DFT results

Calculations on BrF$_{3}$SnZn (R3m) with r2SCAN+rVV10 yield an atomic volume of 23 Å^3/atom.